Simulation summary

optB88-vdW on rev-vdW-DF2 geometries predicts that an ordered monolayer of the phosphonic acid C12H27O3P (R-PO(OH)2 → RPO3H* + H*, R = dodecyl, H* on a surface anion) on bare rutile TiO2(110) (5.23 molecules per nm², 2 per cell) (remark: not checked against measurements; sensitive to the slab's thickness; not every molecule is bonded to the surface; protons moved, so the layer isn't quite the equation's product) has a monolayer formation energy per molecule from the uncoated substrate and the vapor (negative values favorable) of -3.35 eV.

rev-vdW-DF2 gives an ordered monolayer of the alkene C14H28 (Si-H* + R-CH=CH2 → Si-CH2CH2R*, R = dodecyl) on Si(111), with one H on each top Si atom (3.91 molecules per nm², 2 per cell) (remark: not checked against measurements) a monolayer formation energy per molecule from the uncoated substrate and the vapor (negative values favorable) of -2.35 eV and a reaction energy per unit area relative to the uncoated surface and gas-phase molecules (negative = favorable) of -9.2 eV/nm².

r²SCAN+rVV10 on rev-vdW-DF2 geometries predicts that an ordered monolayer of the thiol C6H6S (R-SH → RS* + ½ H2, R = phenyl) on pristine Ag(111) (Γ = 4.63 molecules nm⁻², 2/cell) (remark: not checked against measurements; without the metal adatoms that real thiolates bind) has a monolayer formation energy per molecule from the uncoated substrate and the vapor (negative values favorable) of -1.18 eV.

BEEF-vdW on rev-vdW-DF2 geometries predicts that an ordered monolayer of the phosphonic acid C4H11O3P (R-PO(OH)2 → RPO3H* + ½ H2, R = butyl) on bare Ru(0001) (3.97 molecules per nm², 1 per cell) (remark: not checked against measurements) has a monolayer formation energy per molecule from the uncoated substrate and the vapor (negative values favorable) of -1.71 eV and a bare-substrate work function of 5.23 eV.

BEEF-vdW on rev-vdW-DF2 geometries predicts that an ordered monolayer of the thiol C11H22S (R-SH → RS* + ½ H2, R = undec-10-enyl) on bare Mo(110) (3.58 molecules per nm², 1 per cell) (remark: not checked against measurements) has a monolayer formation energy per molecule from the uncoated substrate and the vapor (negative values favorable) of -2.94 eV and a bare-substrate work function of 4.79 eV.

optB88-vdW on rev-vdW-DF2 geometries predicts that an ordered monolayer of the sulfonic acid C18H38O3S (R-SO3H → RSO3* + ½ H2, R = octadecyl) on bare Cu(111) (5.21 molecules per nm², 2 per cell) (remark: not checked against measurements) has a monolayer formation energy per molecule from the uncoated substrate and the vapor (negative values favorable) of -3.15 eV.

r²SCAN+rVV10 on rev-vdW-DF2 geometries predicts that an ordered monolayer of the phosphonic acid C18H39O3P (R-PO(OH)2 → RPO3H* + H*, R = octadecyl, H* on a surface anion) on bare monoclinic WO3(001) (1.84 molecules per nm², 1 per cell) (remark: not checked against measurements; protons moved, so the layer isn't quite the equation's product) has a monolayer formation energy per molecule from the uncoated substrate and the vapor (negative values favorable) of -3.38 eV.

BEEF-vdW on rev-vdW-DF2 geometries gives an ordered monolayer of the phosphonic acid C12H27O3P (R-PO(OH)2 → RPO3H* + ½ H2, R = dodecyl) on pristine Au(111) (Γ = 3.92 molecules nm⁻², 2/cell) (remark: not checked against measurements; without the herringbone reconstruction) a monolayer formation energy per molecule from the uncoated substrate and the vapor (negative values favorable) of -0.75 eV and a bare-substrate work function of 5.39 eV.

r²SCAN+rVV10 on rev-vdW-DF2 geometries gives an ordered monolayer of the sulfonic acid C12H26O3S (R-SO3H → RSO3* + H*, R = dodecyl, H* on a surface anion) on clean α-Al2O3(0001) surface (Γ = 2.56 molecules nm⁻², 1/cell) (remark: not checked against measurements) a monolayer formation energy per molecule from the uncoated substrate and the vapor (negative values favorable) of -3.83 eV.

r²SCAN+rVV10 on rev-vdW-DF2 geometries gives an ordered monolayer of the carboxylic acid C7H6O2 (R-COOH → RCOO* + ½ H2, R = phenyl) on pristine W(110) (Γ = 3.54 molecules nm⁻², 1/cell) (remark: not checked against measurements; a carboxylate has bent over, and binds through its carbon too) a monolayer formation energy per molecule from the uncoated substrate and the vapor (negative values favorable) of -2.70 eV.

r²SCAN+rVV10 on rev-vdW-DF2 geometries gives an ordered monolayer of the thiol C11H24OS (R-SH → RS* + ½ H2, R = 11-hydroxyundecyl) on bare (100)-oriented TiN surface (Γ = 3.74 molecules nm⁻², 1/cell) (remark: not checked against measurements) a monolayer formation energy per molecule from the uncoated substrate and the vapor (negative values favorable) of -2.31 eV and a bare-substrate work function of 2.80 eV.

r²SCAN+rVV10 on rev-vdW-DF2 geometries predicts that an ordered monolayer of the carboxylic acid C9H18O2 (R-COOH → RCOO* + H*, R = octyl, H* on a surface anion) on clean monoclinic HfO2(001) (Γ = 2.53 molecules nm⁻², 2/cell) (remark: not checked against measurements; includes a rearrangement of the surface) has a monolayer formation energy per molecule from the uncoated substrate and the vapor (negative values favorable) of -3.58 eV.

rev-vdW-DF2 gives an ordered monolayer of the thiol C12H23F3S (R-SH → RS* + ½ H2, R = 12,12,12-trifluorododecyl) on pristine Co(0001) (Γ = 4.76 molecules nm⁻², 1/cell) (remark: not checked against measurements) a monolayer formation energy per molecule from the uncoated substrate and the vapor (negative values favorable) of -2.67 eV, a reaction energy per unit area relative to the uncoated surface and gas-phase molecules (negative = favorable) of -12.7 eV/nm² and a bare-substrate work function of 5.22 eV.

r²SCAN+rVV10 on rev-vdW-DF2 geometries gives an ordered monolayer of the silanetriol C6H8O3Si (O-H* + R-Si(OH)3 → O-Si(OH)2R* + H2O, R = phenyl) on β-Si3N4(0001) substrate with 6.0 OH sites/nm² and 6.0 NH sites/nm² (Γ = 4 molecules nm⁻², 2/cell) (remark: not checked against measurements; the silanes aren't cross-linked) a monolayer formation energy per molecule from the uncoated substrate and the vapor (negative values favorable) of -0.87 eV.

rev-vdW-DF2 gives an ordered monolayer of the silanetriol C11H24O3Si (O-H* + R-Si(OH)3 → O-Si(OH)2R* + H2O, R = undec-10-enyl) on α-quartz SiO2(0001) with 9.7 geminal silanols per nm² (4.87 molecules per nm², 1 per cell) (remark: not checked against measurements; the silanes aren't cross-linked; includes a rearrangement of the surface) a monolayer formation energy per molecule from the uncoated substrate and the vapor (negative values favorable) of -1.21 eV and a reaction energy per unit area relative to the uncoated surface and gas-phase molecules (negative = favorable) of -5.9 eV/nm².

optB88-vdW on rev-vdW-DF2 geometries predicts that an ordered monolayer of the thiol C7H8S (R-SH → RS* + H*, R = benzyl, H* on a surface anion) on bare Cu2O(111) (3.23 molecules per nm², 1 per cell) (remark: not checked against measurements; a non-stoichiometric surface may be more stable; includes a rearrangement of the surface) has a monolayer formation energy per molecule from the uncoated substrate and the vapor (negative values favorable) of -2.28 eV.